Computed values

[HSE06] 2H-MoTe2, C dopant on a Mo site (remark: this charge state isn't settled): C–Mo nearest-neighbour bond length for charge +2 = 1.96 angstrom, Δr(C) from the lattice site, q = +2 = 2.77 angstrom, C–Mo nearest-neighbour bond length for charge +1 = 1.96 angstrom, Δr(C) from the lattice site, q = +1 = 2.74 angstrom, C–Mo nearest-neighbour bond length for charge 0 = 1.95 angstrom, Δr(C) from the lattice site, q = 0 = 2.72 angstrom